Computed values

Calculations on CoPd2Ni9 (P4/mmm, no. 123) with EAM (force field) yield a lowest optical phonon frequency at Γ (imaginary shown as negative) of 93.22 cm-1.

With PBEsol, we obtain for β-brass (CuZn) (Pm-3m) (+0.75% biaxial strain in the (111) plane) a lowest optical phonon frequency at Γ (imaginary shown as negative) of 202.5 cm-1.